[r²SCAN+rVV10] Cd4TeSe3 (Pmm2): net moment = 0.00 μB per atom
[r²SCAN+rVV10] Li2SiS3 (Cmc21): net moment = 0.00 μB per atom
[DFT-PBEsol] ScMnCo4Al2 (P4/mmm): net moment = 0.50 μB per atom
[r²SCAN+U] AgFeV2O7 (P-1): net moment = 0.00 μB per atom
[DFT-r2SCAN] Zr5ReOs4 (C2/m): net moment = 0.00 μB per atom
[rev-vdW-DF2] PbB2O3F2 (P31m): net moment = 0.00 μB per atom
[r²SCAN+rVV10] Cs2MgTe2 (Ibam): net moment = 0.00 μB per atom
[DFT-r2SCAN] V2Mn3Fe4Si3 (P-3m1) (remark: the magnetic order is undecided): net moment = 0.25 μB per atom
[DFT-r2SCAN] GdYH2O2 (P-4m2): net moment = 0.00 μB per atom
[DFT-r2SCAN] ZnB12C2 (Imma): net moment = 0.00 μB per atom
[r²SCAN+rVV10] Sc4Sb3Te (Cmmm): net moment = 0.00 μB per atom
[DFT-HSE06] Cs2WO3(TeO3) (P21/m): net moment = 0.00 μB per atom
[r²SCAN+rVV10] PrNdTe2 (R3m) (remark: 4f moments left out): net moment = 0.00 μB per atom
[DFT-r2SCAN] Zr5Pt2Pb (Cmcm): net moment = 0.00 μB per atom
[DFT-PBEsol] Sr4Al2Ir2SbAsO6 (P4mm): net moment = 0.00 μB per atom
[DFT-r2SCAN] Re2B (C2/m): net moment = 0.00 μB per atom